Simulation summary

Mn2Fe5 (P-1) by DFT (PBEsol) -> compression modulus 243 GPa
ScNbAs (P4/nmm) by optB88-vdW -> density of states within about 0.4 eV of the Fermi energy 0.668 states/eV per atom
CuInSTe (Cc) by DFT (PBEsol) (remark: without LO-TO splitting) -> ω_max(Γ) 297 cm^-1
Ti2Al (P-62m) by r2SCAN+D3(BJ) -> density of states within about 0.4 eV of the Fermi energy 0.724 states/eV per atom
HfZrS4 (C2/m), 2D sheet, 1 ML by rVV10 -> cleavage energy 0.36 J/m²
Co2Al (Cmmm) by PET-OMat-S (machine-learned potential) -> E_form -0.33 eV/atom
Ni4Cu3Zn (I4/mmm), (100) facet, d_slab = 9.9 Å by DFT (PBEsol) -> specific surface energy 2.09 J/m²
Cu2Al3 (P-3m1), Rh replacing Al (6-fold site), 1 of 18 replaced by HSE12s -> density of states within about 0.4 eV of the Fermi energy 0.218 states/eV per atom
WRu5 (P-62m), (10-10) facet, d_slab = 12.2 Å by r2SCAN meta-GGA -> mean distance to the closest neighbouring atom 2.625 angstrom, height difference between the highest and lowest nuclei in the film 10.79 angstrom, shortest interatomic distance 2.559 angstrom
Mg4Au2In (R-3m), neutral Mg vacancy (10-fold site), 28-atom cell, from the pure elements by DFT (PBEsol) -> defect formation energy 0.63 eV
chalcopyrite AgAlTe2 by PET-OMat-S (machine-learned potential) -> E_form -0.37 eV/atom
Ba3Hf3AsP5 (Cm) by r2SCAN meta-GGA -> average distance d_avg from As to the 3 nearest atoms 2.766 angstrom, average distance d_avg from P to the 3 nearest atoms 2.686 angstrom
MgZnAl4O8 (R3m), N replacing O (next to 2 Al, 1 Mg and 1 Zn), 1 of 16 replaced by LC-ωPBE -> calculated occupied-unoccupied gap 8.027 eV, total magnetization of the cell 1 Bohr magnetons, max. atomic spin moment m_s 0.507 Bohr magnetons
Y8Sb3Te4S (R-3m) by HSE06 hybrid DFT -> density of states within about 0.4 eV of the Fermi energy 0.359 states/eV per atom
Mn5Si3-type Y5Si3, Zn replacing Si, 1 of 12 replaced by r2SCAN meta-GGA -> density of states within about 0.4 eV of the Fermi energy 0.625 states/eV per atom
Y3IrAl3SnGe (P3) by vdW-DF3-opt2 -> density of states within about 0.4 eV of the Fermi energy 0.300 states/eV per atom
BeCd4SSe4 (R3m), (11-20) facet, d_slab = 6.2 Å by r2SCAN+D3(BJ) -> conduction band minimum below the vacuum level 3.89 eV
BeGePAs (I2_12_12_1), neutral vacant P site, 64-atom supercell, elemental reference states by DFT-LDA (remark: doubtful: it includes the strain energy of another functional's geometry) -> defect formation energy 2.80 eV
RuNi4Pd (P4/mmm) by PET-OMat-S (machine-learned potential) -> elastic stiffness coefficient c44 124.2 GPa, ν_H 0.305, longitudinal wave velocity of the polycrystalline aggregate 5.666 km s⁻¹, polycrystalline transverse sound velocity 2.999 km s⁻¹, Debye temperature derived from elastic moduli 434.9 K
tetragonal WO3 (P4/ncc), Ni replacing W, 12.5% Ni substitution by PBEsol+U (remark: doubtful) -> total magnetization of the cell 0.470 Bohr magnetons
W2MoSe4Te2 (Cm) by r2SCAN+D3(BJ) -> volume per atom 22.2 Å^3/atom
PdCu2Ag6 (Immm) by EAM (force field) -> volume per atom 15.8 Å^3/atom
Rb4K2Fe2O5 (Cm) by DFT (PBEsol) -> max. atomic spin moment m_s 2.973 Bohr magnetons
Ba2SrMnS5O (I4mm) by r2SCAN meta-GGA -> density of states within about 0.4 eV of the Fermi energy 0.554 states/eV per atom, spin polarization near E_F 35.40 %, max. atomic spin moment m_s 2.680 Bohr magnetons